{"formula": "Mo(110) (clean surface)", "case": "surface Mo atom (bonded to 10 Mo, and to In of the adsorbate; level with the adsorbate-free surface's top heavy atom; one of 3 alike) beside reacted InCl3 (split into In (on Mo) and 3 × Cl (on Mo)), coverage 0.89 per nm²", "xc": "r2SCAN+rVV10", "remark": "other products may be lower", "shortest bond length Mo-Mo [Å]": 2.63, "longest bond length Mo-Mo [Å]": 3.22, "bond length Mo-In (to the adsorbate) [Å]": 2.79}